gaseous butyrolactone⁺, doublet, cation of: γ-butyrolactone; ωB97X-D3(BJ); minimum C-O bond length 1.244 Å; max. C-O bond distance 1.503 Å; shortest C–C bond length 1.522 Å; length of the longest carbon–carbon bond 1.541 Å; minimum C-H bond length 1.087 Å; max. C-H bond distance 1.096 Å
gaseous CO(OH)2⁺, doublet, cation of: carbonic acid; ωB97X-D3(BJ); minimum C-O bond length 1.268 Å; max. C-O bond distance 1.290 Å; length of the O–H bond 0.978 Å